First-principles data

crystal & case & method & remark & result \\
\hline
hydroxyl-terminated bixbyite In$_{2}$O$_{3}$(111) with 3.4 bridging OH groups per square nanometer & N atom (in C8H25HfN4; bonded to 2 C and Hf, and to In of the surface) of reacted Hf(NMe2)4 (turned into C8H25HfN4 (with H from the slab, on In and O)), coverage 0.56 per nm² & r2SCAN+rVV10 & other products may be lower & smallest bond length d(N–C) 1.45 Å; max. N-C bond distance 1.46 Å; internuclear distance of the nitrogen-hafnium bond 2.28 Å; adsorbate–substrate bond distance d(N–In) 2.32 Å; height relative to the topmost heavy atom of the surface before adsorption 0.6 Å \\
amorphous HfO$_{2}$ surface at a coverage of 6.7 OH per nm² & N atom (in C9H17N2Zr; bonded to 2 C and Zr, and to Hf of the surface) of the adsorbed product of the step O-H* + ZrCp(NMe2)3 → O-Zr(C5H5)(NMe2)2* + HNMe2, coverage 0.84 per nm² & r2SCAN+rVV10 & one small patch, and a learned potential made the glass; the product may have lower forms & smallest bond length d(N–C) 1.46 Å; max. N-C bond distance 1.47 Å; internuclear distance of the nitrogen-zirconium bond 2.27 Å; adsorbate–substrate bond distance d(N–Hf) 2.32 Å; height relative to the topmost heavy atom of the surface before adsorption -0.8 Å \\
(101) surface of α-cristobalite SiO$_{2}$ with a single-silanol density of 4.9 nm⁻² & N atom (in C8H21HfN2S; bonded to 2 C and Hf; one of 2 alike) of the adsorbed product of the step O-Hf(NEt2)3* + H2S → O-Hf(NEt2)2(SH)* + HNEt2 (earlier: Hf(NEt2)4 binds at O-H and loses NEt2 as HNEt2), coverage 0.61 per nm² & r2SCAN+rVV10 & the product may have lower forms & smallest bond length d(N–C) 1.46 Å; max. N-C bond distance 1.47 Å; internuclear distance of the nitrogen-hafnium bond 2.01 Å; height relative to the topmost heavy atom of the surface before adsorption 2.6 Å \\
bare (100) face of MgO & N atom (bonded to 2 C and Sn, and to Mg of the surface; one of 3 alike) of intact adsorbed Sn(NMe2)4, coverage 0.71 per nm² & r2SCAN+rVV10 & - & smallest bond length d(N–C) 1.46 Å; max. N-C bond distance 1.47 Å; internuclear distance of the nitrogen-tin bond 2.15 Å; adsorbate–substrate bond distance d(N–Mg) 2.27 Å; height relative to the topmost heavy atom of the surface before adsorption 2.4 Å \\
NiSi(010) (clean surface, Pnma indexing, b = shortest axis) & N atom (bonded to 2 C and Zr; one of 2 alike) of intact adsorbed Zr(NEtMe)4, coverage 0.44 per nm² & r2SCAN+rVV10 & the thin slab distorts; the surface is metastable, as it has a lower form; partly dissociated, with a bond stretched by over 18% & smallest bond length d(N–C) 1.46 Å; max. N-C bond distance 1.47 Å; internuclear distance of the nitrogen-zirconium bond 2.07 Å; height relative to the topmost heavy atom of the surface before adsorption 3.8 Å \\
TiN(111) slab capped by a complete layer of NH in place of the next N plane & N atom (in C8H24N4Ta; bonded to 2 C and Ta; accepting an H bond from N; one of 4 alike) of the adsorbed product of the step N-H* + Ta(NMe2)5 → N-Ta(NMe2)4* + HNMe2, coverage 1.08 per nm² & r2SCAN+rVV10 & an idealized termination; the product may have lower forms & smallest bond length d(N–C) 1.45 Å; max. N-C bond distance 1.46 Å; internuclear distance of the nitrogen-tantalum bond 2.14 Å; accepted H-bond length (H···acceptor, N donor) 1.88 Å; height relative to the topmost heavy atom of the surface before adsorption 2.7 Å \\